First-principles data

[RPBE on r2SCAN+rVV10 geometries] TiN/o-Hf0.5Zr0.5O2/TiN stack in short circuit ((001)-oriented Pca2_1 film, Ti-terminated (111) electrodes), 8 cation planes thick, ordered alloy, rock-salt TiN strained to fit the film, abrupt single-domain model, polarization counted from cubic fluorite, polarized from bottom to top, with one added H atom between cation planes 4 and 5 from the bottom, one per 79 Å², neutral cell (remark: not checked against measurements; the film became distorted at an interface): formation energy of the added H (relative to H2 at 0 K, uncorrected) = 2.13 eV